First-principles data

crystal & case & method & remark & maximum restoring force on the F atom [eV/Å] & upward shift of the fluorine atom where the force is largest [Å] & ejection angle from the surface normal as the F clears the surface [deg] & in-plane Ek of the F recoil as it escapes the surface [eV] & slab KE as F clears the surface [eV] & displacement of the most displaced slab atom as the fluorine atom clears the surface [Å] \\
\hline
(100) face of silicon, 2×1 reconstructed and covered with one chlorine per dimer atom, after 0.8 chlorine atoms per square nanometer are swapped for fluorine & recoil ejection of F from the surface, PKA: F with 1 F–Si bond to the surface, depth from topmost atom: 0.44 Å, E_PKA = 6.88 eV, direction: outward normal, cell: 1.18 nm², temperature: 0 K, one trajectory & r2SCAN molecular dynamics & - & 4.16 & 0.45 & 18 & 0.07 & 0.34 & 0.47 \\
fluorinated α-Al2O3(0001), with 15.3 bridging F per nm² & recoil ejection of F from the surface, kick along the outward normal to the F atom, which has 2 F-Al bonds to the surface and is outermost, 1.37 nm² cell at 0 K, one trajectory after a recoil of 9.357 eV & r2SCAN molecular dynamics & - & 4.12 & 0.80 & 22 & 0.17 & 0.36 & 0.25 \\
(100)-oriented TiN with 16.8 × 10¹⁴ fluorine atoms/cm² added to its bare surface & recoil ejection of F from the surface, outermost F atom with 1 F-Ti bond to the surface, 6.123 eV recoil along the outward surface normal, 0.71 nm² cell, 0 K, single trajectory & r2SCAN molecular dynamics & the fragment may still share charge with the slab where its flight was stopped & 3.56 & 0.53 & 0 & 0.00 & 0.38 & 0.15 \\